DFT results

With SG4, we obtain for the neutral Zr self-interstitial in ZrP (space group R3m, rhombohedral) (28-atom cell, P-rich) (remark: doubtful: it includes the strain energy of another functional's geometry) an E_form of 5.97 eV.
With DFT-HSE06, we obtain for a (1 0 0)-oriented TiRh₂Si surface (space group I4/mmm, tetragonal) (5.9 Å film) (remark: doubtful: it includes the strain energy of another functional's geometry) a specific surface energy of 2.45 J/m2.
With HSEsol+SOC, we obtain for the (11-20) surface of ZnInAsTe (space group R3m) (4.3 Å film) a calculated bandgap energy of 2.35 eV.
With HISS, we obtain for WRh₃ (space group Pmmn, orthorhombic) an electronic DOS in a window of about ±0.2 eV centered on the Fermi energy of 0.559 states/eV per atom.
Calculations on Ga6Al4P8SbAs (space group Pm) with DFT-r2SCAN yield a ΔEf of -0.54 eV/atom.
With DFT-HSE06, we obtain for a (110) film of Cs2Rh2NiS4 (about 8 Å thick (on the ordered crystal's own axes), with Te for the outermost S) (remark: doubtful) a calculated bandgap energy of 0.35 eV.
With r2SCAN+rVV10, we obtain for a Mo-for-Sn substitution in CdI2-type SnSe₂ (1 in 9) a calculated widest band gap in the vicinity of the Fermi level of 0.282 eV and a calculated energy gap between occupied and unoccupied states of 0.000 eV. Measurements on SnSe2 (P-3m1) find a band gap of 1.03 eV (n-type).
Calculations on a neutral C vacancy (site 4 of 4) in Zr3Ta3Al2C4 (space group P3m1) (36-atom cell) with DFT-PBEsol yield a mean radial shift ⟨Δr⟩ of the defect's first neighbours (negative if inward) of 0.044 Å and a largest atomic shift in the host crystal of 0.059 Å.